Calculated properties

- Ta_4/Si(100)-p(2×2), clean, asymmetric dimers, lowest-energy structure found, unreacted with the surface: r2SCAN+rVV10 (remark: this method missed its lab check; may include a change of the surface itself; an atom lies within the surface; rests on an intact structure that is metastable against reacting with the surface; the flat form isn't level) E_detach (one atom to an isolated adatom) 1.35 eV
- 4-atom cluster of aluminum on an α-cristobalite SiO2(101) slab terminated with 4.9 single silanols nm⁻², lowest-energy structure found, unreacted with the surface: r2SCAN+rVV10 (remark: this method missed its lab check; may include a change of the surface itself; rests on an intact structure that is metastable against reacting with the surface) E_detach (one atom to an isolated adatom) 1.69 eV
- Cu_6 cluster on the clean Ti-terminated TiN(111) surface, lowest-energy structure found, unreacted with the surface: r2SCAN+rVV10 (remark: this method missed its lab check; a larger cell may hold a lower, longer shape; the program warned about an electronic state; the slab's magnetism may be an artefact) E_detach (one atom to an isolated adatom) 0.39 eV
- a 4-atom Ni cluster on θ-TaN(0001), with a full layer of NH in the places of the next N, lowest form found, unreacted with the surface: RPBE (remark: the same calculation in r2SCAN+rVV10 missed its lab check; a much lower form may have been missed; rests on an intact structure that is metastable against reacting with the surface; an idealized termination) E_detach (one atom to an isolated adatom) 1.00 eV
- 5-atom Cu cluster on Ru(0001), with a full layer of H in fcc hollows, lowest-energy structure found, unreacted with the surface: r2SCAN+rVV10 (remark: this method missed its lab check; rests on an intact structure that is metastable against reacting with the surface) E_detach (one atom to an isolated adatom) 0.67 eV, energy required to break up into separate 3- and 2-atom clusters on the surface 0.68 eV
- Sn_6 supported on hydroxylated α-Al2O3 (0001) with 15.3 bridging OH/nm², lowest-energy structure found, unreacted with the surface: PBEsol (remark: the same calculation in r2SCAN+rVV10 missed its lab check; may include a change of the surface itself) E_detach (one atom to an isolated adatom) 2.47 eV